Computed values

| Compound | Symmetry | Case | Method | Remark | Top optical phonon [cm⁻¹] |
|---|---|---|---|---|---|
| Pu-Co compound PuCo2 | Fd-3m | - | DFT-PBEsol | doubtful; without LO-TO splitting | 288 |
| C3H9Br2IS | C2/c | at 2 GPa | DFT-HSE06 | without LO-TO splitting | 3221 |